{"compound": "zinc oxide (ZnO)", "system": "phosphorus at the oxygen position, charge 0, Cs symmetry, local vibrational mode: the highest of 3, in a phonon gap", "method": "RPBE at r2SCAN's lattice", "remark": "its lab check passed, but had no case like this; may depend on the cell's size and k-points", "harmonic vibrational wavenumber [cm⁻¹]": 355}
{"compound": "W(CH3)6 adsorbate on tetragonal WSi2(112) (Si termination) precovered with N(CH3)2 at 3.2 nm⁻²", "system": "1.24 nm² cell", "method": "RPBE//rev-vdW-DF2", "remark": "the same calculation in rev-vdW-DF2 missed its lab check on clean surfaces", "adsorption energy E_ads (negative = bound) [eV]": 0.55, "adsorption energy penalty vs. the clean surface (positive = weaker binding) [eV]": 0.18}